Relaxed structures from a DFT study of these cases:
- H2 adsorbed on amorphous SiO2 with 4.1 OH per nm², carrying the product of O-H* + Ru(cymene)(chd) → O-Ru(cymene)(chd·H)*
- the reaction Ru(cymene)(chd·H)* + H2 → RuH(cymene)(chd·H)* + H* (with that H on an atom that held the fragment) on amorphous SiO2 with 4.1 OH per nm², carrying the product of O-H* + Ru(cymene)(chd) → O-Ru(cymene)(chd·H)*
- the reaction Ru(cymene)(chd·H)* + H2 → Ru(chd·H)(H2)* + cymene (with further changes of bonds) on amorphous SiO2 with 4.1 OH per nm², carrying the product of O-H* + Ru(cymene)(chd) → O-Ru(cymene)(chd·H)*
- the reaction Ru(cymene)(chd·H)* + H2 → RuH(cymene)* + chd·H2 on amorphous SiO2 with 4.1 OH per nm², carrying the product of O-H* + Ru(cymene)(chd) → O-Ru(cymene)(chd·H)*

They can include metastable forms and reference structures, such as a clean host or a free molecule. Learned potentials proposed many of the starting structures, and made any amorphous part.

A slab (C16H36O60RuSi29), relaxed in r2SCAN+rVV10 with the first 34 atoms held:
142
Lattice="12.0481 0 0 -0.1842 12.0409 0 0 0 30" pbc="T T F"
H 6.495 8.504 6
H 1.397 2.37 6.221
H 5.891 4.253 6.189
H 11.44 11.547 6.236
O 0.269 11.59 6.618
O 0.771 2.226 6.933
O 8.161 3.645 7.092
H 10.634 4.226 7.212
Si 6.606 3.958 7.436
Si 6.571 8.685 7.449
Si 0.771 0.764 7.654
O 7.192 10.182 7.744
H 2.94 4.14 7.884
Si 9.444 3.98 8.027
O 5.941 2.668 8.148
O 7.549 7.546 8.092
O 5.076 8.57 8.086
O 2.237 0.405 8.21
O 6.488 5.182 8.481
O 9.145 0.083 8.704
O 11.695 0.874 8.784
O 9.067 5.368 8.81
O 3.884 10.753 8.875
O 9.703 2.679 8.951
Si 7.654 6.183 8.968
Si 7.948 10.878 9
Si 3.326 0.06 9.346
Si 10.2 1.178 9.301
Si 4.285 9.267 9.312
O 8.806 9.659 9.647
O 2.968 8.441 9.835
O 6.863 11.426 10.101
O 5.329 9.28 10.562
O 2.308 11.819 10.685
Si 3.023 4.29 9.324
O 3.043 5.887 9.448
O 4.47 1.16 9.657
Si 5.364 2.509 9.663
O 4.383 3.738 9.994
O 1.805 3.581 10.129
O 7.311 6.454 10.519
Si 2.853 7.015 10.554
O 6.533 2.604 10.786
O 10.354 1.104 10.901
O 1.386 6.773 11.207
Si 9.175 9.483 11.226
O 11.726 3.298 11.532
O 10.643 10.037 11.538
Si 1.293 3.315 11.643
O 4.12 7.032 11.583
O 9.028 3.182 11.734
O 9.004 7.968 11.735
Si 7.086 11.503 11.71
Si 10.444 2.385 11.904
Si 4.978 8.388 11.916
Si 7.603 2.439 11.992
Si 7.679 7.062 11.963
Si 1.99 0.278 12.135
O 7.963 0.864 12.059
O 8.128 10.344 12.109
O 1.934 1.918 12.217
O 0.315 11.79 12.389
O 6.403 7.921 12.525
O 1.724 4.586 12.597
Si 1.158 6.128 12.68
O 5.834 11.362 12.725
O 4.017 9.252 12.883
Si 11.371 10.619 12.858
O 8.016 5.922 13.035
O 11.728 6.117 13.319
O 2.742 11.608 13.257
O 10.733 1.849 13.386
O 0.14 9.354 13.446
O 7.069 2.809 13.473
O 1.941 7.226 13.62
O 10.315 11.289 13.913
Si 3.365 10.275 13.957
Si 1.121 8.448 14.359
Si 5.932 11.343 14.382
Si 10.276 0.771 14.496
O 9.355 4.153 14.525
Si 8.662 5.616 14.487
H 7.953 10.358 14.452
H 2.148 3.169 14.644
O 6.205 0.807 14.932
O 8.739 1.098 14.863
Si 7.347 1.958 14.859
Si 11.378 6.338 14.939
O 9.784 6.718 14.901
O 2.271 9.475 14.866
O 7.102 10.359 14.901
O 4.537 10.751 14.95
H 10.237 4.174 14.962
H 2.583 5.586 14.964
H 6.673 6.142 15.424
H 4.61 6.897 15.405
O 0.184 7.671 15.435
H 1.823 0.915 15.607
C 2.399 3.533 15.631
O 7.443 5.588 15.582
O 11.249 0.879 15.786
C 2.652 4.926 15.817
O 11.64 5.015 15.773
H 7.238 3.845 16.042
H 11.399 1.752 16.168
O 7.151 2.884 16.153
H 3.379 0.737 16.429
C 4.641 7.244 16.443
H 4.85 8.315 16.431
C 2.372 1.16 16.515
H 2.526 7.498 16.614
H 9.695 9.112 16.556
C 2.482 2.636 16.703
H 9.96 3.469 16.731
H 9.084 9.518 16.682
H 5.457 6.743 16.972
C 2.968 5.492 17.059
Ru 0.991 4.33 17.241
C 3.311 6.962 17.153
H 1.875 0.68 17.358
H 10.481 6.355 17.396
C 10.06 3.425 17.815
C 2.667 3.207 17.992
H 8.574 4.988 17.989
H 9.434 2.582 18.124
C 2.883 4.607 18.175
C 11.485 3.151 18.251
H 11.751 2.104 18.389
C 9.526 4.711 18.446
C 10.509 5.882 18.377
C 3.348 7.499 18.577
H 3.536 8.573 18.557
C 11.906 5.449 18.765
H 2.636 2.56 18.862
C 0.08 4.087 19.112
H 10.194 6.658 19.084
H 2.403 7.334 19.096
H 3.01 4.987 19.181
H 4.149 7.035 19.158
H 0.457 6.192 19.283
H 9.33 4.503 19.504
H 0.79 3.787 19.875

A slab (C16H36O60RuSi29), relaxed in r2SCAN+rVV10 with the first 34 atoms held:
142
Lattice="12.0481 0 0 -0.1842 12.0409 0 0 0 30" pbc="T T F"
H 6.495 8.504 6
H 1.397 2.37 6.221
H 5.891 4.253 6.189
H 11.44 11.547 6.236
O 0.269 11.59 6.618
O 0.771 2.226 6.933
O 8.161 3.645 7.092
H 10.634 4.226 7.212
Si 6.606 3.958 7.436
Si 6.571 8.685 7.449
Si 0.771 0.764 7.654
O 7.192 10.182 7.744
H 2.94 4.14 7.884
Si 9.444 3.98 8.027
O 5.941 2.668 8.148
O 7.549 7.546 8.092
O 5.076 8.57 8.086
O 2.237 0.405 8.21
O 6.488 5.182 8.481
O 9.145 0.083 8.704
O 11.695 0.874 8.784
O 9.067 5.368 8.81
O 3.884 10.753 8.875
O 9.703 2.679 8.951
Si 7.654 6.183 8.968
Si 7.948 10.878 9
Si 3.326 0.06 9.346
Si 10.2 1.178 9.301
Si 4.285 9.267 9.312
O 8.806 9.659 9.647
O 2.968 8.441 9.835
O 6.863 11.426 10.101
O 5.329 9.28 10.562
O 2.308 11.819 10.685
Si 3.023 4.287 9.323
O 3.024 5.884 9.447
O 4.47 1.163 9.66
Si 5.367 2.511 9.666
O 4.389 3.744 9.992
O 1.813 3.557 10.122
O 7.326 6.419 10.535
Si 2.842 7.013 10.555
O 6.537 2.61 10.793
O 10.359 1.112 10.904
O 1.377 6.761 11.216
Si 9.191 9.482 11.22
O 11.74 3.297 11.54
O 10.663 10.029 11.536
Si 1.309 3.307 11.642
O 4.12 7.023 11.57
O 9.008 7.967 11.707
Si 7.101 11.496 11.707
O 9.035 3.192 11.765
Si 10.453 2.391 11.906
Si 4.967 8.385 11.905
O 7.971 0.862 12.045
Si 7.608 2.436 11.999
Si 7.676 7.075 11.966
Si 2.005 0.27 12.143
O 8.155 10.352 12.106
O 1.938 1.909 12.224
O 0.337 11.768 12.415
O 6.406 7.962 12.496
O 1.761 4.576 12.583
Si 1.179 6.112 12.697
O 5.855 11.338 12.728
O 3.994 9.249 12.858
Si 11.383 10.597 12.867
O 8.01 6.041 13.149
O 2.774 11.615 13.262
O 10.717 1.874 13.403
O 11.779 6.037 13.394
O 7.088 2.773 13.491
O 0.126 9.324 13.469
O 1.966 7.236 13.598
O 10.323 11.287 13.909
Si 3.369 10.262 13.95
Si 1.142 8.434 14.367
Si 5.943 11.286 14.379
Si 10.282 0.766 14.494
H 8.016 10.442 14.555
H 1.95 3.368 14.673
Si 8.398 6.369 14.707
O 9.858 7.068 14.784
O 8.736 1.063 14.852
Si 7.329 1.903 14.867
O 2.27 9.485 14.864
O 7.12 10.277 14.873
O 4.561 10.682 14.944
O 6.209 0.74 14.951
Si 11.33 6.39 14.963
H 2.321 5.771 15.154
H 7.121 8.19 15.151
H 1.791 1.036 15.449
O 7.274 7.275 15.423
O 8.541 4.961 15.512
O 0.268 7.63 15.466
C 2.169 3.675 15.686
H 4.319 7.061 15.67
O 11.239 0.881 15.793
H 9.478 4.827 15.795
O 11.307 5.117 15.913
H 7.555 3.72 16.043
C 2.378 5.06 15.966
H 11.414 1.762 16.148
O 7.14 2.837 16.15
H 3.296 0.887 16.363
C 2.263 1.249 16.406
C 2.281 2.712 16.694
C 4.361 7.304 16.734
H 9.792 3.287 16.775
H 4.608 8.364 16.825
H 2.246 7.586 16.944
H 9.169 10.263 16.984
H 9.759 10.715 16.979
H 1.741 0.685 17.18
C 2.678 5.55 17.243
H 5.178 6.726 17.17
Ru 0.718 4.324 17.333
C 3.032 7.005 17.436
H 10.123 6.192 17.578
C 9.866 3.221 17.861
C 2.417 3.204 18.021
H 9.286 2.331 18.126
H 8.285 4.683 18.121
C 11.3 3.017 18.294
C 2.594 4.595 18.295
H 11.63 1.983 18.388
C 10.167 5.677 18.538
C 9.258 4.444 18.551
H 2.396 2.5 18.846
C 11.586 5.311 18.913
C 3.086 7.433 18.897
H 3.287 8.503 18.957
C 11.887 3.952 19.197
H 2.703 4.91 19.326
H 9.801 6.396 19.28
H 3.888 6.919 19.433
H 2.144 7.239 19.414
H 0.098 6.066 19.457
H 9.089 4.169 19.598
H 0.569 3.66 19.944

A slab (C10H26O60RuSi29), relaxed in r2SCAN+rVV10 with the first 34 atoms held:
126
Lattice="12.0481 0 0 -0.1842 12.0409 0 0 0 30" pbc="T T F"
H 6.495 8.504 6
H 1.397 2.37 6.221
H 5.891 4.253 6.189
H 11.44 11.547 6.236
O 0.269 11.59 6.618
O 0.771 2.226 6.933
O 8.161 3.645 7.092
H 10.634 4.226 7.212
Si 6.606 3.958 7.436
Si 6.571 8.685 7.449
Si 0.771 0.764 7.654
O 7.192 10.182 7.744
H 2.94 4.14 7.884
Si 9.444 3.98 8.027
O 5.941 2.668 8.148
O 7.549 7.546 8.092
O 5.076 8.57 8.086
O 2.237 0.405 8.21
O 6.488 5.182 8.481
O 9.145 0.083 8.704
O 11.695 0.874 8.784
O 9.067 5.368 8.81
O 3.884 10.753 8.875
O 9.703 2.679 8.951
Si 7.654 6.183 8.968
Si 7.948 10.878 9
Si 3.326 0.06 9.346
Si 10.2 1.178 9.301
Si 4.285 9.267 9.312
O 8.806 9.659 9.647
O 2.968 8.441 9.835
O 6.863 11.426 10.101
O 5.329 9.28 10.562
O 2.308 11.819 10.685
Si 3.041 4.307 9.319
O 3.13 5.905 9.396
O 4.473 1.155 9.657
Si 5.364 2.505 9.659
O 4.385 3.729 10
O 1.815 3.648 10.153
O 7.328 6.448 10.525
Si 2.888 6.999 10.528
O 6.544 2.609 10.765
O 10.344 1.114 10.906
O 1.427 6.672 11.149
Si 9.171 9.496 11.23
O 11.732 3.292 11.52
O 10.629 10.078 11.548
O 4.14 7.026 11.573
O 9.023 3.204 11.749
Si 1.298 3.328 11.655
O 9.012 7.981 11.738
Si 7.08 11.515 11.708
Si 10.439 2.403 11.898
Si 4.988 8.384 11.916
Si 7.594 2.455 11.986
Si 7.695 7.06 11.969
Si 1.99 0.287 12.13
O 7.955 0.88 12.058
O 8.117 10.353 12.111
O 1.954 1.927 12.201
O 0.304 11.836 12.4
O 6.416 7.92 12.526
O 1.692 4.57 12.66
Si 1.176 6.143 12.665
O 5.822 11.377 12.714
O 4.031 9.25 12.884
Si 11.343 10.676 12.87
O 8.051 5.931 13.051
O 11.714 6.175 13.233
O 2.745 11.605 13.241
O 10.698 1.915 13.407
O 7.017 2.84 13.446
O 1.921 7.338 13.502
O 0.092 9.427 13.497
Si 3.365 10.27 13.95
O 10.276 11.36 13.909
Si 1.104 8.484 14.338
H 7.946 10.429 14.423
Si 5.908 11.37 14.371
Si 10.201 0.831 14.495
Si 8.56 5.75 14.583
O 8.657 1.149 14.824
Si 7.261 1.993 14.837
H 3.466 2.214 14.796
O 6.119 0.847 14.897
O 9.088 4.236 14.871
Si 11.375 6.351 14.852
O 9.797 6.753 14.901
O 2.262 9.493 14.861
O 7.108 10.426 14.897
O 4.531 10.749 14.944
H 1.879 5.645 15.016
H 10.01 4.23 15.21
H 1.649 0.368 15.352
H 4.432 4.42 15.378
O 0.188 7.656 15.391
H 6.78 6.777 15.489
O 11.641 4.97 15.625
O 7.312 5.985 15.598
C 3.097 2.74 15.67
Ru 1.539 4.26 15.672
O 11.101 0.959 15.835
C 3.65 3.994 15.994
O 7 2.89 16.146
H 11.254 1.845 16.174
H 7.496 3.713 16.189
C 1.967 0.588 16.371
H 3.9 6.57 16.381
H 2.912 0.061 16.532
C 2.202 2.047 16.564
C 3.061 4.761 17.036
H 1.215 0.198 17.052
C 3.596 6.138 17.342
H 1.652 7.117 17.41
C 1.607 2.788 17.569
C 1.931 4.183 17.71
H 5.593 5.351 17.741
C 2.579 7.073 17.984
H 2.991 8.082 18.039
H 0.866 2.334 18.217
C 4.845 5.985 18.218
H 1.385 4.783 18.427
H 5.292 6.963 18.409
H 2.344 6.762 19.005
H 4.582 5.54 19.181

A slab (C16H36O60RuSi29), relaxed in r2SCAN+rVV10 with the first 34 atoms held:
142
Lattice="12.0481 0 0 -0.1842 12.0409 0 0 0 30" pbc="T T F"
H 6.495 8.504 6
H 1.397 2.37 6.221
H 5.891 4.253 6.189
H 11.44 11.547 6.236
O 0.269 11.59 6.618
O 0.771 2.226 6.933
O 8.161 3.645 7.092
H 10.634 4.226 7.212
Si 6.606 3.958 7.436
Si 6.571 8.685 7.449
Si 0.771 0.764 7.654
O 7.192 10.182 7.744
H 2.94 4.14 7.884
Si 9.444 3.98 8.027
O 5.941 2.668 8.148
O 7.549 7.546 8.092
O 5.076 8.57 8.086
O 2.237 0.405 8.21
O 6.488 5.182 8.481
O 9.145 0.083 8.704
O 11.695 0.874 8.784
O 9.067 5.368 8.81
O 3.884 10.753 8.875
O 9.703 2.679 8.951
Si 7.654 6.183 8.968
Si 7.948 10.878 9
Si 3.326 0.06 9.346
Si 10.2 1.178 9.301
Si 4.285 9.267 9.312
O 8.806 9.659 9.647
O 2.968 8.441 9.835
O 6.863 11.426 10.101
O 5.329 9.28 10.562
O 2.308 11.819 10.685
Si 3.023 4.287 9.323
O 3.025 5.883 9.446
O 4.47 1.163 9.66
Si 5.367 2.511 9.666
O 4.388 3.744 9.993
O 1.812 3.557 10.121
O 7.325 6.419 10.535
Si 2.843 7.013 10.554
O 6.537 2.611 10.793
O 10.36 1.112 10.904
O 1.378 6.76 11.215
Si 9.191 9.482 11.22
O 11.74 3.296 11.542
O 10.663 10.029 11.535
Si 1.31 3.306 11.641
O 4.121 7.023 11.57
O 9.008 7.966 11.707
Si 7.101 11.495 11.707
O 9.035 3.192 11.763
Si 10.453 2.39 11.906
Si 4.967 8.385 11.905
O 7.97 0.862 12.044
Si 7.609 2.436 11.999
Si 7.675 7.075 11.965
Si 2.005 0.27 12.143
O 8.156 10.352 12.106
O 1.939 1.908 12.223
O 0.337 11.768 12.414
O 6.406 7.963 12.496
O 1.764 4.576 12.582
Si 1.181 6.111 12.695
O 5.856 11.335 12.73
O 3.992 9.248 12.857
Si 11.384 10.597 12.865
O 8.008 6.04 13.148
O 2.774 11.615 13.262
O 10.714 1.874 13.404
O 11.781 6.034 13.391
O 7.09 2.773 13.492
O 0.124 9.323 13.47
O 1.966 7.235 13.597
Si 3.368 10.261 13.95
O 10.325 11.287 13.909
Si 1.142 8.433 14.366
Si 5.942 11.286 14.381
Si 10.282 0.765 14.495
H 8.019 10.449 14.592
H 1.946 3.356 14.675
Si 8.398 6.368 14.705
O 9.86 7.062 14.778
O 6.206 0.741 14.95
O 8.734 1.056 14.852
Si 7.329 1.901 14.867
O 2.269 9.485 14.863
O 7.116 10.277 14.883
O 4.559 10.682 14.944
Si 11.331 6.386 14.96
H 2.323 5.761 15.145
H 7.13 8.194 15.155
O 7.277 7.276 15.421
H 1.78 1.027 15.464
O 8.539 4.96 15.512
O 0.266 7.63 15.464
H 4.308 7.057 15.64
C 2.168 3.667 15.687
O 11.237 0.88 15.795
H 9.475 4.825 15.795
O 11.311 5.115 15.911
H 7.557 3.719 16.044
C 2.38 5.054 15.959
H 11.408 1.761 16.154
O 7.145 2.834 16.151
H 3.291 0.881 16.371
C 2.259 1.244 16.417
H 9.958 9.659 16.416
C 2.28 2.709 16.699
C 4.363 7.302 16.702
H 9.793 3.295 16.786
H 4.611 8.362 16.789
H 9.299 9.697 16.76
H 2.25 7.583 16.937
H 5.184 6.724 17.13
H 1.74 0.685 17.197
C 2.686 5.548 17.233
Ru 0.723 4.329 17.333
C 3.042 7.004 17.421
H 10.135 6.211 17.569
C 9.868 3.24 17.873
C 2.42 3.207 18.023
H 9.285 2.354 18.147
H 8.292 4.71 18.121
C 11.302 3.034 18.306
C 2.602 4.598 18.291
H 11.628 1.999 18.406
C 10.177 5.7 18.532
C 9.265 4.471 18.553
H 2.398 2.507 18.851
C 11.596 5.332 18.906
C 3.114 7.434 18.88
H 3.316 8.504 18.936
C 11.892 3.973 19.2
H 2.715 4.918 19.319
H 9.816 6.425 19.27
H 0.111 6.089 19.445
H 3.923 6.92 19.406
H 2.179 7.242 19.41
H 9.093 4.204 19.602
H 0.575 3.685 19.948

A slab (C16H36O60RuSi29), relaxed in r2SCAN+rVV10 with the first 34 atoms held:
142
Lattice="12.0481 0 0 -0.1842 12.0409 0 0 0 30" pbc="T T F"
H 6.495 8.504 6
H 1.397 2.37 6.221
H 5.891 4.253 6.189
H 11.44 11.547 6.236
O 0.269 11.59 6.618
O 0.771 2.226 6.933
O 8.161 3.645 7.092
H 10.634 4.226 7.212
Si 6.606 3.958 7.436
Si 6.571 8.685 7.449
Si 0.771 0.764 7.654
O 7.192 10.182 7.744
H 2.94 4.14 7.884
Si 9.444 3.98 8.027
O 5.941 2.668 8.148
O 7.549 7.546 8.092
O 5.076 8.57 8.086
O 2.237 0.405 8.21
O 6.488 5.182 8.481
O 9.145 0.083 8.704
O 11.695 0.874 8.784
O 9.067 5.368 8.81
O 3.884 10.753 8.875
O 9.703 2.679 8.951
Si 7.654 6.183 8.968
Si 7.948 10.878 9
Si 3.326 0.06 9.346
Si 10.2 1.178 9.301
Si 4.285 9.267 9.312
O 8.806 9.659 9.647
O 2.968 8.441 9.835
O 6.863 11.426 10.101
O 5.329 9.28 10.562
O 2.308 11.819 10.685
Si 3.023 4.288 9.323
O 3.025 5.884 9.446
O 4.47 1.163 9.66
Si 5.367 2.512 9.666
O 4.389 3.744 9.992
O 1.813 3.558 10.122
O 7.326 6.42 10.535
Si 2.843 7.013 10.555
O 6.537 2.611 10.792
O 10.359 1.111 10.904
O 1.378 6.76 11.215
Si 9.191 9.483 11.22
O 11.74 3.296 11.54
O 10.662 10.031 11.536
Si 1.309 3.306 11.641
O 4.121 7.023 11.57
O 9.008 7.968 11.708
Si 7.1 11.496 11.706
O 9.036 3.192 11.765
Si 10.454 2.39 11.907
Si 4.967 8.385 11.906
O 7.968 0.863 12.045
Si 7.608 2.437 11.999
Si 7.676 7.075 11.966
Si 2.005 0.27 12.143
O 8.156 10.354 12.106
O 1.939 1.908 12.222
O 0.338 11.768 12.415
O 6.406 7.961 12.497
O 1.762 4.576 12.583
Si 1.18 6.112 12.697
O 5.854 11.335 12.727
O 3.993 9.248 12.857
Si 11.384 10.597 12.867
O 8.011 6.037 13.146
O 2.775 11.615 13.262
O 10.719 1.872 13.403
O 11.779 6.038 13.392
O 7.088 2.776 13.491
O 0.127 9.322 13.466
O 1.967 7.236 13.597
O 10.324 11.286 13.912
Si 3.37 10.262 13.951
Si 1.142 8.434 14.366
Si 5.944 11.285 14.378
Si 10.284 0.766 14.496
H 8.01 10.421 14.516
H 1.968 3.382 14.677
Si 8.401 6.353 14.705
O 8.737 1.064 14.849
O 9.857 7.062 14.786
O 6.206 0.741 14.943
Si 7.328 1.902 14.865
O 2.27 9.485 14.864
O 7.123 10.276 14.869
O 4.562 10.681 14.945
Si 11.332 6.389 14.962
H 2.328 5.785 15.161
H 7.115 8.162 15.167
O 7.272 7.245 15.43
H 1.808 1.05 15.451
O 8.556 4.939 15.498
O 0.267 7.631 15.464
C 2.184 3.689 15.691
H 4.325 7.089 15.687
O 11.238 0.88 15.796
H 9.493 4.812 15.783
O 11.314 5.116 15.911
H 7.56 3.711 16.05
C 2.386 5.074 15.973
H 11.412 1.76 16.154
O 7.136 2.832 16.152
H 3.31 0.898 16.369
C 2.278 1.262 16.409
C 2.296 2.725 16.699
H 9.803 3.276 16.773
C 4.363 7.324 16.752
H 4.611 8.383 16.854
H 2.246 7.599 16.954
H 1.752 0.7 17.182
H 5.178 6.741 17.186
Ru 0.726 4.331 17.334
C 2.683 5.564 17.251
C 3.032 7.02 17.449
H 10.115 6.183 17.569
H 7.201 0.382 17.788
H 7.295 11.735 17.827
C 9.878 3.212 17.86
C 2.427 3.216 18.026
H 9.305 2.319 18.126
H 8.286 4.664 18.116
C 11.313 3.019 18.295
C 2.6 4.607 18.303
H 11.647 1.987 18.394
C 9.261 4.433 18.547
C 10.161 5.672 18.531
H 2.405 2.511 18.85
C 11.582 5.316 18.909
C 3.079 7.444 18.91
H 3.274 8.516 18.973
C 11.891 3.959 19.197
H 2.706 4.922 19.334
H 9.79 6.39 19.27
H 3.883 6.934 19.447
H 2.137 7.245 19.425
H 0.087 6.076 19.454
H 9.093 4.158 19.594
H 0.574 3.674 19.946

A slab (C16H34O60RuSi29), relaxed in r2SCAN+rVV10 with the first 34 atoms held:
140
Lattice="12.0481 0 0 -0.1842 12.0409 0 0 0 30" pbc="T T F"
H 6.495 8.504 6
H 1.397 2.37 6.221
H 5.891 4.253 6.189
H 11.44 11.547 6.236
O 0.269 11.59 6.618
O 0.771 2.226 6.933
O 8.161 3.645 7.092
H 10.634 4.226 7.212
Si 6.606 3.958 7.436
Si 6.571 8.685 7.449
Si 0.771 0.764 7.654
O 7.192 10.182 7.744
H 2.94 4.14 7.884
Si 9.444 3.98 8.027
O 5.941 2.668 8.148
O 7.549 7.546 8.092
O 5.076 8.57 8.086
O 2.237 0.405 8.21
O 6.488 5.182 8.481
O 9.145 0.083 8.704
O 11.695 0.874 8.784
O 9.067 5.368 8.81
O 3.884 10.753 8.875
O 9.703 2.679 8.951
Si 7.654 6.183 8.968
Si 7.948 10.878 9
Si 3.326 0.06 9.346
Si 10.2 1.178 9.301
Si 4.285 9.267 9.312
O 8.806 9.659 9.647
O 2.968 8.441 9.835
O 6.863 11.426 10.101
O 5.329 9.28 10.562
O 2.308 11.819 10.685
Si 3.023 4.288 9.323
O 3.024 5.884 9.447
O 4.47 1.163 9.66
Si 5.367 2.511 9.666
O 4.389 3.744 9.992
O 1.813 3.558 10.123
O 7.326 6.42 10.535
Si 2.842 7.013 10.555
O 6.537 2.61 10.793
O 10.359 1.111 10.904
O 1.378 6.761 11.217
Si 9.191 9.482 11.22
O 11.739 3.296 11.54
O 10.663 10.03 11.535
Si 1.309 3.306 11.642
O 4.121 7.023 11.57
O 9.008 7.967 11.707
Si 7.101 11.495 11.706
O 9.035 3.191 11.765
Si 10.453 2.39 11.906
Si 4.967 8.385 11.905
O 7.97 0.861 12.045
Si 7.608 2.435 12
Si 7.676 7.075 11.965
Si 2.005 0.27 12.143
O 8.155 10.352 12.106
O 1.939 1.908 12.223
O 0.337 11.769 12.415
O 6.406 7.962 12.496
O 1.76 4.576 12.584
Si 1.179 6.112 12.698
O 5.855 11.336 12.728
O 3.993 9.248 12.857
Si 11.384 10.597 12.866
O 8.01 6.038 13.146
O 2.774 11.614 13.262
O 10.717 1.872 13.403
O 11.777 6.039 13.393
O 7.087 2.772 13.492
O 0.127 9.323 13.467
O 1.966 7.235 13.599
O 10.322 11.285 13.909
Si 3.369 10.261 13.951
Si 1.142 8.434 14.367
Si 5.945 11.284 14.378
Si 10.284 0.764 14.495
H 8.01 10.419 14.515
H 1.967 3.386 14.681
Si 8.398 6.359 14.705
O 9.855 7.065 14.785
O 8.738 1.063 14.852
Si 7.329 1.901 14.867
O 2.271 9.484 14.864
O 7.124 10.275 14.87
O 4.562 10.68 14.945
O 6.21 0.738 14.95
Si 11.329 6.391 14.963
H 2.328 5.789 15.169
H 7.119 8.174 15.165
O 7.268 7.255 15.425
H 1.803 1.053 15.453
O 8.549 4.948 15.502
O 0.265 7.633 15.465
C 2.179 3.692 15.697
H 4.369 7.057 15.732
O 11.242 0.877 15.792
H 9.485 4.818 15.787
O 11.308 5.118 15.913
H 7.557 3.715 16.045
C 2.381 5.077 15.98
H 11.412 1.757 16.151
O 7.139 2.834 16.151
H 3.308 0.905 16.369
C 2.274 1.264 16.412
C 2.288 2.727 16.704
H 9.797 3.278 16.768
C 4.378 7.309 16.794
H 2.259 7.6 16.934
H 4.626 8.369 16.885
H 1.752 0.698 17.184
Ru 0.717 4.332 17.338
C 2.674 5.565 17.259
H 5.178 6.731 17.261
C 3.026 7.02 17.456
H 10.108 6.183 17.572
C 9.868 3.212 17.855
C 2.416 3.217 18.032
H 9.293 2.319 18.117
H 8.276 4.663 18.111
C 11.302 3.017 18.292
C 2.586 4.607 18.31
H 11.638 1.985 18.386
C 9.25 4.431 18.544
C 10.151 5.669 18.533
H 2.391 2.511 18.856
C 11.571 5.312 18.913
C 3.032 7.457 18.915
H 3.233 8.527 18.975
C 11.879 3.955 19.197
H 2.688 4.922 19.342
H 9.778 6.386 19.273
H 2.073 7.268 19.401
H 0.075 6.07 19.462
H 3.815 6.946 19.481
H 9.079 4.154 19.59
H 0.56 3.667 19.947
